Calculated properties

formula	symmetry	case	theory	remark	result
ZnF2(101)	-	reaction Zn* + 2 F* + 2 HCl(g) → Zn vacancy + ZnCl2(g) + 2 HF(g) at a top Zn atom (originally bonded to 5 F), 1.32 nm² cell	rev-vdW-DF2//r2SCAN+rVV10	r2SCAN+rVV10 missed its lab check on which materials etch	overall reaction energy per atom removed 1.78 eV
H_i in a-In-Si-O (In:Si = 5:1)	-	average over sites	hybrid DFT (HSE06)	a learned potential made the glass; not checked against measurements; the RPA puts such levels lower in energy; some of its traps are shallow in r2SCAN, and may ionise in a larger cell	transition level below conduction band (+1/-1) -0.73 eV; transition level below conduction band (+1/-1, after any downhill hop at each charge) -0.80 eV
In-Zn-O in the amorphous phase (In:Zn at. ratio 1:5)	-	Zn atom (bonded to 4 O; 3.77 Å from the defect) at an O vacancy with one H 2.6 Å away (charge +1; as H on metal; the missing O was bonded to 1 In and 3 Zn; the metals nearest to the vacant site are Zn at 2.4 Å, Zn at 2.6 Å, Zn at 2.7 Å, In at 2.9 Å and Zn at 3.1 Å)	DFT (r2SCAN)	not checked against measurements; a learned potential made the glass; includes a lasting rearrangement of the glass; without the cell's charged background, about 0.2 eV higher per unit of positive charge; with the core hole its sign may differ	initial-state Zn 1s binding-energy shift (relative to its element's mean in the defect-free film) 0.40 eV; initial-state Zn 1s binding-energy shift (relative to the same atom without the defect) 0.26 eV
theta-Al2O3	C2/m	F on O's site next to interstitial H, charge +1, spin 1/2, on the O site with 3 Al at a mean 1.83 Å, about C1 symmetry, nucleus: H with 1 O at 1.44 Å, part of the defect and with the most spin	hybrid DFT (HSE06)	this charge is never the stable one	principal ¹H hyperfine value (smallest in size) 769 MHz; principal ¹H hyperfine value (middle in size) 781 MHz; principal ¹H hyperfine value (largest in size) 810 MHz
a-In-Ga-Zn-O (In:Ga:Zn = 1:1:4) containing an F_i defect	-	site where it relaxes to a fluoride ion in the -1 charge state, d(F–Zn) = 2.12 Å, d(F–In) = 2.20, 2.45 Å, E_F = E_C, μ_F = ½E(F2)	HSE06 (relaxed in HSE06)	a learned potential made the glass; not checked against measurements; one site in one model	formation energy (charge -1) -3.55 eV
gaseous CoCp(PF3)	-	name: (cyclopentadienyl)(trifluorophosphine)cobalt	G0W0@ωB97X-D3(BJ)//ωB97X-D3(BJ)	not checked against measurements	binding energy of occupied level 31 (counted from the highest, with levels of like energy grouped) 38.1 eV; binding energy of occupied level 32 (counted from the highest, with levels of like energy grouped) 39.6 eV
orthorhombic molybdenum mononitride (MoN)	Pnma, No. 62	Re diffusing by the vacancy mechanism, substituting for Mo, with an Mo vacancy partner, cell setting b < c < a	DFT (r2SCAN)	not checked against measurements; the perfect host can distort, which makes this less sure; activation energies built on it missed their lab check	migration barrier (along [100]) 2.71 eV; upper bound on the migration barrier (in all three dimensions) 3.19 eV; top of the highest hop in which the guest moves (above the lowest guest-vacancy pair) 2.37 eV
amorphous In-Ga-Zn-O (In:Ga:Zn = 3:1:1)	-	In atom (bonded to 5 O; to 4 O without the defect; 3.85 Å from the defect) at interstitial H (charge -1; as a hydroxyl; nearest metals Ga at 2.5 Å, In at 2.6 Å, In at 2.6 Å, Ga at 2.6 Å and In at 3.1 Å)	HSE06 on r2SCAN geometries	such values missed their lab check, which had only other elements; a learned potential made the glass; metals trap two of the electrons, and in HSE06 such forms are almost never as stable as charge +1	quadrupole coupling C_Q of ¹¹⁵In -136 MHz
monoclinic zirconia	P21/c, No. 14	pair made of a Ga-on-Zr substitution and a N-on-O substitution, charge state +3, 3-fold coordinated O site, C1 symmetry	HSE06 at r2SCAN's lattice	-	bond length N-O (the shortest at the defect) 1.287 Å
the aqueous cleavage of the Ge-N bond of GeF3-NH2 (a cluster model of the oxidised surface of a nitride of Ge) by HF2⁻	-	3 further explicit waters, etchant at 1 mol/L, an alternative to the lowest path found, associative path	PBE0-D3(BJ)/SMD//B3LYP-D4	this method missed its lab check; rough, as a constrained structure stands in for a saddle	Gibbs energy barrier at 25 °C (largest rise from the reactants or any minimum reached first) 87.4 kJ/mol
BN	F-43m	Be migration by the vacancy mechanism, path: the lowest for long-range travel, on B's site, paired with a vacancy of B, charge -4	DFT (r2SCAN)	the pair may not be bound; not checked against measurements	migration barrier 3.51 eV; migration volume (positive if pressure raises the barrier) 0.9 Å³; slope of the migration barrier with tensile biaxial strain in the (001) plane (minimum over orientations) -145 meV/%; slope of the migration barrier with tensile biaxial strain in the (001) plane (maximum over orientations) 124 meV/%; slope of the migration barrier with tensile strain under uniaxial stress along [110] (minimum over orientations) -99 meV/%; slope of the migration barrier with tensile strain under uniaxial stress along [110] (maximum over orientations) 71 meV/%
amorphous In-Ga-Zn oxide (In:Ga:Zn = 1:4:1)	-	O atom (neighbours Ga at 1.80 Å (which has 4 O), Ga at 1.81 Å (4 O), Ga at 2.00 Å (4 O); 2.34 Å from the defect) at interstitial H (charge -1; as H on metal; nearest metals Ga at 1.6 Å, Zn at 1.8 Å, Ga at 2.8 Å, Ga at 2.9 Å and Ga at 3.0 Å)	DFT (r2SCAN)	such values missed their lab check; a learned potential made the glass; usually not the lowest form at this charge	quadrupole coupling C_Q of ¹⁷O 5.82 MHz; field-gradient asymmetry η 0.68
zircon-type ZrSiO4	-	Zr-site vacancy, net spin moment: 1 μB for charge -3, 0 μB for charge -4	HISS	one charge is never the lowest (negative U); such values missed their lab check	emission width at 0 K (electron capture at charge -3) 0.71 eV
Ge–Ge scission by F⁻ in aqueous media (germanium modeled as the Ge(GeH3)(OH)2–GeH3 cluster)	-	1 M etchant, 4 more waters treated explicitly, associative channel	PBE0-D3(BJ)/SMD//B3LYP-D4	this method missed its lab check; the change with temperature is unreliable; ωB97M-V's barriers for Ge and SiGe are far above those from measured etch rates	log10 of the Eyring rate per bond in s⁻¹ (80 °C, 1 mol/L of etchant) -4.6
V_O carrying 2 extra H atoms near the amorphous Al2O3/orthorhombic Hf0.5Zr0.5O2(100) interface	-	0.7 Å deep in a-Al2O3, measured from interface 1	hybrid DFT (HSE06)	one site in one model; a lower structure may be missing; not checked against measurements	binding energy (positive if bound) relative to 2 separate atoms of interstitial H 5.4 Å into the amorphous Al2O3 (Fermi level at mid-gap of orthorhombic Hf0.5Zr0.5O2) -0.90 eV
reaction Sc(Me-amd)3* → Sc(Me-amd)2* + Me-amd* on Sc/Si-terminated ScSi(010) (axes c < a < b)	-	Me-amd: N,N'-dimethylacetamidinate	harmonic transition-state theory on optB88-vdW//rev-vdW-DF2	the same calculation in rev-vdW-DF2 missed its lab check on barriers; DFT didn't follow the whole path	log10 of the forward rate constant in s⁻¹ (200 °C) 3.7; log10 of the forward rate constant in s⁻¹ (300 °C) 5.1; log10 of the forward rate constant in s⁻¹ (400 °C) 6.1; log10 of the backward rate constant in s⁻¹ (300 °C, per site at unit coverages) -2.7; log10 of the reaction probability per collision from the gas (300 °C) 0.0